We ran r2SCAN meta-GGA on Ta3Co (Pm-3n) and found that its states at the Fermi level per eV per atom of its element (Ta 5d) is 0.41 and its states at the Fermi level per eV per atom of its element (Co 3d) is 0.56. When AuMnO6Pa (P42nm) is calculated with r2SCAN+U shifted to the HSE06 gap, the refractive index at long wavelengths is 3.07, the electronic permittivity is 9.42, the refractive index at 589 nm is 2.40, the birefringence at long wavelengths is 0.055, the birefringence at 589 nm is 0.512 and the onset of direct absorption at 1 per μm is 1.13 eV. We ran r2SCAN+rVV10 on C10H8Br2CdCl2N2 (P21/c) and found that its electron density of states mass is 7.0 m_e, its effective density of conduction states at 300 K is 4.6e+20 per cm³, its distance to the next conduction band is 0.00 eV, its hole mass is 1.2 m_e, its hole density of states mass is 4.8 m_e and its effective density of valence states at 300 K is 2.7e+20 per cm³. When Fr2Cu3NiF10 (P-1) is calculated with r2SCAN+U, the effective density of valence states at 300 K is 5.5e+20 per cm³, the distance to the next valence band of its spin is 0.41 eV and the distance to the valence top of the other spin is 0.52 eV. We ran r2SCAN+U+rVV10 on C2H14F4N2O2V (P-1) and found that its electron density of states mass is 12 m_e, its effective density of conduction states at 300 K is 1e+21 per cm³, its distance to the next conduction band of its spin is 0.03 eV, its distance to the conduction bottom of the other spin is 0.76 eV, its hole density of states mass is 28 m_e and its effective density of valence states at 300 K is 3.7e+21 per cm³. When AlHf2Si3 (Amm2) is calculated with r2SCAN meta-GGA, the wavelength (dip in reflectance) is 610 nm and the reflectance (dip in reflectance) is 48 %. We ran r2SCAN+rVV10 on Fr2HgI2Cl2 (P21/m) and found that its energy above hull is 0.0 meV/atom, its density is 5.49 g/cm³ and its formation energy with spin-orbit coupling is -1.449 eV/atom. We ran r2SCAN meta-GGA on RbSc(CO3)2 (C2/c) and found that its nearest neighbours (C–O) is 1.28 Å, its nearest neighbours (Sc–O) is 2.06 Å and its nearest neighbours (Rb–O) is 2.81 Å. When ZrTaMn4 (R3m) is calculated with r2SCAN meta-GGA, the mean Bader charge (Zr) is 1.35 e, the mean Bader charge (Ta) is 0.32 e and the mean Bader charge (Mn) is -0.42 e. We ran r2SCAN+rVV10 on Br3KNaRb (P21/m) and found that its electron mass (along b) is 0.38 m_e, its electron mass (at 22° from a) is 0.39 m_e and its electron mass (at 4° from [101]) is 0.40 m_e. When AlB3Nb (Cmcm) is calculated with r2SCAN meta-GGA, the elastic constant (C44) is 205 GPa, the elastic constant (C55) is 151 GPa and the elastic constant (C66) is 133 GPa. We ran r2SCAN meta-GGA on In3Mg3Rh2Zn (P-62m) and found that its nearest neighbours (Rh–In) is 2.72 Å, its nearest neighbours (Zn–In) is 2.80 Å and its nearest neighbours (Mg–Rh) is 2.88 Å. We ran r2SCAN meta-GGA on BaGaO5Ta (C2/c) and found that its electron mass (at 6° from the normal to the ab plane) is 0.64 m_e, its electron mass (along b) is 0.81 m_e and its electron mass (at 6° from a) is 1.2 m_e. When Ir2Na3O6 (R-3) is calculated with r2SCAN meta-GGA, the net magnetic moment is 0.00 μB/atom. We ran r2SCAN+U on Ca7Mn5O24SrTi3 (Cm) and found that its field gradient Vzz (Sr) is -4.21 ×10²¹ V/m², its field gradient's asymmetry (Sr) is 0.91, its quadrupole coupling size (Sr) is 31.0 MHz and its highest NQR line (Sr) is 4.80 MHz. We ran r2SCAN meta-GGA on Sc2Os5B4 (Pbam) and found that its computed band gap with spin-orbit coupling is 0.00 eV. When CCoCuLa2 (P4/mmm) is calculated with r2SCAN meta-GGA, the formation energy is -0.17 eV/atom. When BaMg3In9 (C2/m) is calculated with r2SCAN meta-GGA, the width of hyperbolic range is 0.00 eV and the mean interband ε2 from 800 to 2500 nm is 69. When La2Pt4InGe3 (P-4m2) is calculated with r2SCAN meta-GGA, the electrons per atom (filled shells, La 5d) is 2.1, the band centre from the Fermi level (filled shells, La 5d) is -2.77 eV, the electrons per atom (filled shells, La 4f) is 0.2, the band centre from the Fermi level (filled shells, La 4f) is -2.20 eV, the electrons per atom (filled shells, Pt 5d) is 9.0 and the band centre from the Fermi level (filled shells, Pt 5d) is -3.71 eV. When Ge2ScZr (P2/c) is calculated with r2SCAN meta-GGA, the absorption of a small sphere in water (400 to 700 nm) is 13 μm²/μm³ and the absorption of a small sphere in water (700 to 1350 nm) is 5.0 μm²/μm³. We ran r2SCAN meta-GGA on CsHoK2O8P2 (P-3m1) and found that its mean Bader charge (Cs) is 0.88 e, its mean Bader charge (K) is 0.87 e, its mean Bader charge (Ho) is 2.30 e, its mean Bader charge (P) is 3.86 e and its mean Bader charge (O) is -1.58 e. We ran r2SCAN meta-GGA on Ho5Si3B (P63/mcm) and found that its interband ε2 (3 eV) is 12 and its interband ε2 (5 eV) is 9.1. When NNi2Si2Sr (I4/mmm) is calculated with r2SCAN meta-GGA, the computed band gap is 0.00 eV. We ran r2SCAN meta-GGA on Ru2RhPt (Pmma) and found that its mean Bader basin volume (Ru) is 13.2 Å³, its mean Bader basin volume (Rh) is 13.7 Å³ and its mean Bader basin volume (Pt) is 15.8 Å³.